Calculated properties

Crystal & Case & Functional & Remark & Result \\
\hline
Sb on Si's site near the interface of SiO2 on Si3N4 & 1.3 Å into the amorphous SiO2 from interface 2, at a site bonded to 1 N + 3 O & r2SCAN & one site in one model; the same calculation in HSE06 missed its lab check & ε(0/-1) − E$_{VBM}$, a-Si$_3$N$_4$ 0.46 eV \\
an N vacancy near the interface of Si3N4 on Si(111) & 3.2 Å into the amorphous Si3N4 from interface 1, at a site bonded to 3 Si & HSE06 & one site in one model; this method missed its lab check & ε(0/-1) − E$_{VBM}$, a-Si$_3$N$_4$ 2.38 eV; thermodynamic transition level (0/-1), energy below the conduction band minimum of amorphous Si$_3$N$_4$ 2.07 eV \\
threefold-coordinated Si atom with one dangling bond and three N neighbours, near the interface between Si$_3$N$_4$ and GaN(1-100) & depth in a-Si$_3$N$_4$ = 5.0 Å, relative to interface 2 & HSE06 & one site in one model; one charge is only metastable; this method missed its lab check & ε(+1/-1) − E$_{VBM}$, a-Si$_3$N$_4$ 2.58 eV; thermodynamic transition level (+1/-1), energy below the conduction band minimum of amorphous Si$_3$N$_4$ 1.86 eV; 0/-1 trap level above the GaN valence band edge 3.41 eV; depth of the (0/-1) level below the GaN conduction band minimum -0.20 eV; ε(0/-1) − E$_{VBM}$, a-Si$_3$N$_4$ 2.49 eV; thermodynamic transition level (0/-1), energy below the conduction band minimum of amorphous Si$_3$N$_4$ 1.96 eV \\
near-interfacial H_i defect in an a-Al$_2$O$_3$/a-Si$_3$N$_4$ stack & d = 3.8 Å from interface 2 into a-Si$_3$N$_4$, bonding: 1 N (q = +1), 1 Si (q = -1) & r2SCAN & one site in one model; a metastable level in HSE06; its rebonding leaves an atom further out short of a bond; the H stays a proton, with its electrons on the stack's own atoms; the same calculation in HSE06 missed its lab check & ε(+1/0) − E$_{VBM}$, a-Si$_3$N$_4$ 2.49 eV \\